SnGe2N4 [R3m], +2.4% shear strain between [1-100] and [11-20]
functional: PBEsol
total energy per atom referenced to zero strain: 2.732 meV atom⁻¹
τ: 3.301 GPa

SiGe [Cm], -0.8% uniaxial strain along [010]
functional: Tersoff (force field)
total energy per atom referenced to zero strain: 0.603 meV atom⁻¹
uniaxial normal stress (compression negative): -1.134 GPa

In3AlO6 [R3], +1.6% biaxial strain in the (0001) plane, other dimensions held
functional: PET-OMat-S (machine-learned potential)
total energy per atom referenced to zero strain: 7.874 meV atom⁻¹
mean in-plane stress (negative in compression): 6.372 GPa

Sc2AlN3 [P-3m1], +1% uniaxial strain along [1-100]
functional: rSCAN
total energy per atom referenced to zero strain: 1.138 meV atom⁻¹
uniaxial normal stress (compression negative): 3.717 GPa

Hg5Se4Te [I-4m2], -2% uniaxial strain along [001]
functional: MACE-MPA-0 (machine-learned potential)
total energy per atom referenced to zero strain: 0.716 meV atom⁻¹
uniaxial normal stress (compression negative): -0.343 GPa

CoPd [R-3m], +2.25% uniaxial strain along [0001], other dimensions held
functional: MEAM (force field)
total energy per atom referenced to zero strain: 10.66 meV atom⁻¹
uniaxial normal stress (compression negative): 11.14 GPa

CoAgNi [P3m1], -1.5% uniaxial strain along [0001]
functional: MACE-MPA-0 (machine-learned potential)
total energy per atom referenced to zero strain: 2.036 meV atom⁻¹
uniaxial normal stress (compression negative): -3.269 GPa

NaBiTiSnO6 [R3], -1% uniaxial strain along [11-20]
functional: PBEsol
total energy per atom referenced to zero strain: 0.746 meV atom⁻¹
uniaxial normal stress (compression negative): -1.786 GPa

CuIn2GeO6 [P-6m2], -3% biaxial strain in the (11-20) plane
functional: LDA
remark: doubtful
total energy per atom referenced to zero strain: 6.209 meV atom⁻¹

2H-Si, -1% biaxial strain in the (10-10) plane
functional: LDA
total energy per atom referenced to zero strain: 2.798 meV atom⁻¹
mean in-plane stress (negative in compression): -2.317 GPa

CuAlPBr, isolated sheet, -0.5% biaxial strain in its plane
functional: MACE-MPA-0 (machine-learned potential)
total energy per atom referenced to zero strain: 0.135 meV atom⁻¹
mean normal membrane stress (tension positive): -0.144 N/m

CoPt3Si8 [Cmmm], +3% uniaxial strain along [001]
functional: PBE
remark: doubtful
total energy per atom referenced to zero strain: 5.054 meV atom⁻¹

ScInAl2N4 [I-4], +1.2% uniaxial strain along [001]
functional: r2SCAN
total energy per atom referenced to zero strain: 0.577 meV atom⁻¹
uniaxial normal stress (compression negative): 1.265 GPa

TaNbO5 [P2_1/m], -1.5% biaxial strain in the (001) plane
functional: PET-MAD-S 1.6 (machine-learned potential)
total energy per atom referenced to zero strain: 5.202 meV atom⁻¹
mean in-plane stress (negative in compression): -3.959 GPa

Ba2ZrPbO6 [P4/mmm], +1% biaxial strain in the (110) plane
functional: PET-OMat-S (machine-learned potential)
total energy per atom referenced to zero strain: 2.455 meV atom⁻¹
mean in-plane stress (negative in compression): 2.453 GPa

SnPbGe2Si16 [Pm], +3% biaxial strain in the (001) plane
functional: PBE
total energy per atom referenced to zero strain: 19.89 meV atom⁻¹
mean in-plane stress (negative in compression): 4.494 GPa